DFT results

- InGaZnO4 in a low-density amorphous state at 5.24 g/cm³, O atom (bonded to 2 In and 2 Zn; 3.17 Å from the defect) at an O vacancy with one H 2.1 Å away (charge -1; as H on metal; the missing O was bonded to 2 Ga and 1 Zn; the metals nearest to the vacant site are Ga at 1.4 Å, Ga at 1.4 Å, Zn at 1.9 Å, Ga at 3.8 Å and In at 3.8 Å): DFT-r2SCAN (remark: not checked against measurements; a learned potential made the glass; metals trap two of the electrons, and in HSE06 such forms are almost never as stable as charge +1; without the cell's charged background, about 0.2 eV higher per unit of positive charge; with the core hole its sign may differ) initial-state O 1s binding energy relative to the average for oxygen in the defect-free film -0.08 eV, initial-state ΔBE(O 1s) vs. the same atom without the defect -0.08 eV
- amorphous In-Zn-O with In:Zn = 1:2, O atom (bonded to 2 In and 2 Zn; 3.09 Å from the defect) at an O vacancy (charge +2; the missing O was bonded to 4 Zn; nearest metals Zn at 2.0 Å, Zn at 2.1 Å, Zn at 2.3 Å, Zn at 2.5 Å and Zn at 3.5 Å): DFT-r2SCAN (remark: not checked against measurements; a learned potential made the glass; includes a lasting rearrangement of the glass; without the cell's charged background, about 0.2 eV higher per unit of positive charge; with the core hole its sign may differ) initial-state O 1s binding energy relative to the average for oxygen in the defect-free film 0.14 eV, initial-state ΔBE(O 1s) vs. the same atom without the defect 0.05 eV
- amorphous oxide with a metal composition of In:Ga:Zn = 2:1:1, O atom (bonded to 1 In, 1 Ga and 2 Zn; to 1 In, 1 Ga and 1 Zn without the defect; 3.56 Å from the defect) at interstitial H (charge -1; as H on metal; nearest metals Ga at 1.6 Å, In at 2.6 Å, Ga at 2.7 Å, Zn at 2.7 Å and Ga at 2.8 Å): DFT-r2SCAN (remark: not checked against measurements; a learned potential made the glass; usually not the lowest form at this charge; without the cell's charged background, about 0.2 eV higher per unit of positive charge; with the core hole its sign may differ) initial-state O 1s binding energy relative to the average for oxygen in the defect-free film -0.41 eV, initial-state ΔBE(O 1s) vs. the same atom without the defect 0.04 eV
- amorphous Ga-Zn-O with Ga:Zn = 1:5, O atom (bonded to 1 Ga and 3 Zn; 2.82 Å from the defect) at an O vacancy (charge 0; the missing O was bonded to 2 Ga and 1 Zn; nearest metals Ga at 1.5 Å, Ga at 1.5 Å, Zn at 2.1 Å, Zn at 3.0 Å and Zn at 3.4 Å): DFT-r2SCAN (remark: not checked against measurements; a learned potential made the glass; with the core hole its sign may differ) initial-state O 1s binding energy relative to the average for oxygen in the defect-free film 0.51 eV, initial-state ΔBE(O 1s) vs. the same atom without the defect -0.09 eV